Calculated properties

Zr3SnO8 (Cm) by GGA-PBEsol => Γ-point frequency of the computational cell's topmost phonon branch 823.1 1/cm, mixing energy relative to SnO2 and ZrO2 in the C2/m structure -2.642 meV/atom
zinc blende BeSe (F-43m) by DFT-LDA => Γ-point frequency of the computational cell's topmost phonon branch 620.2 1/cm